Calculated properties

- tantalum nitride (TaN) (space group P-6m2), WC-type structure, in biaxial tension in (0001), equal strains in the plane, free along its normal: DFT (r2SCAN) lowest vibrational frequency of a small supercell biaxially strained by 10% (rigid translations removed, imaginary shown as negative) 2.18 THz, lowest vibrational frequency of a small supercell biaxially strained by 14% (rigid translations removed, imaginary shown as negative) 1.52 THz
- Ga2O3 (space group C2/m), β-gallia-type structure, axes b < c < a, β = 104°, in tension along [010], other stresses relaxed: DFT (r2SCAN) lowest vibrational frequency of a small supercell strained 5% in tension (rigid translations removed, imaginary shown as negative) 3.17 THz, lowest vibrational frequency of a small supercell strained 7.5% in tension (rigid translations removed, imaginary shown as negative) 2.72 THz
- cobalt silicide (CoSi$_{2}$) (space group Fm-3m), fluorite-type structure, in compression along [110], other stresses relaxed: DFT (r2SCAN) (remark: past the first instability in r2SCAN) lowest phonon frequency at 6% compressive strain (small-supercell wavevectors, translational modes excluded, negative if imaginary) -1.04 THz, lowest phonon frequency at 10% compressive strain (small-supercell wavevectors, translational modes excluded, negative if imaginary) -3.80 THz, lowest phonon frequency at 13% compressive strain (small-supercell wavevectors, translational modes excluded, negative if imaginary) -5.38 THz, lowest phonon frequency at 20% compressive strain (small-supercell wavevectors, translational modes excluded, negative if imaginary) -6.84 THz
- SiC (space group P6$_{3}$mc), 4H polytype, in tension along [10-11], other stresses relaxed: DFT (r2SCAN) lowest vibrational frequency of a small supercell strained 17.5% in tension (rigid translations removed, imaginary shown as negative) 4.50 THz